Simulation summary

Si–C bond cleavage by aqueous HF₂⁻ in the low-k organosilicate cluster model Si(OSiH₃)(OH)₂-CH₃, 3 additional explicit H₂O, etchant at 1 mol L⁻¹, alternative pathway (associative) rather than the lowest found
functional: LC-ωPBE-D3(BJ)/SMD//B3LYP-D4
remark: this method missed its lab check
activation free energy at 25 °C (largest rise from the reactants or any earlier minimum): 167.7 kJ/mol